Computed values

Calculations on ZnSiTeO6 in P312, no. 149 with r²SCAN yield a formation energy of -1.78 eV per atom.

Calculations on the (211) surface plane of Al2Ir4Ta3Sb3 in P-42m, no. 111 with r2SCAN+rVV10 (remark: may be polar) yield a surface energy of 2.16 J/m².

Calculations on the (10-12) surface of Ni13Pt11 in P-3m1 with r²SCAN yield a surface energy of 1.95 J/m².

With r2SCAN+rVV10, we obtain for BiCa3I3 in I4132, no. 214 a formation energy of -1.60 eV per atom.

With r²SCAN, we obtain for the (0001) surface plane of Ga3Pt6Er in R-3c, no. 167 a surface energy of 1.15 J/m².

Calculations on the (021) surface plane of NbTi2N4 in Cmmm, no. 65 with PBEsol yield a work function of 5.37 eV.

In the lab, As2Te3 (P21/c) shows a band gap of 1.0 eV. With HSE06+D3, we obtain for As2Te3 in P21/c a calculated band gap of 0.60 eV.

Calculations on the (001) surface plane of ZnCu3Ni9V3 in P21/m, no. 11 (non-spin-polarized) with r²SCAN yield a work function of 4.86 eV.

With r²SCAN, we obtain for Ir3Y5 in P4/ncc, no. 130 a density of 8.97 g/cm³, an energy above competing phases of -34 meV/atom, a cohesive energy of 6.08 eV/atom and a states at Fermi level of 0.64 per eV per atom.

Calculations on Li3B2N2 in Immm, no. 71 with r2SCAN+rVV10 yield a density of 2.15 g/cm³, an energy above competing phases of 98 meV/atom, a cohesive energy of 4.65 eV/atom and a states at Fermi level of 0.10 per eV per atom.

Calculations on Ti4TaNbO13 in P2/m with r²SCAN yield a formation energy of -3.18 eV per atom.

Calculations on the (100) surface of NaCuO2 in P21/c with r2SCAN+U+rVV10 yield a surface energy of 0.97 J/m².

With r2SCAN+U+rVV10, we obtain for the (01-15) surface plane of TlFeCO6Se in R3, no. 146 a surface energy of 0.42 J/m².

Calculations on Ru3Th in Cmcm, no. 63 with r²SCAN yield a bulk modulus of 152 GPa.

Calculations on the (111) surface of Cu2SiSe3 in Cc with r2SCAN+rVV10 (remark: may be polar) yield a surface energy of 0.59 J/m².

With r2SCAN+D4, we obtain for Te6S3O20 in Pm a bulk modulus of 33 GPa.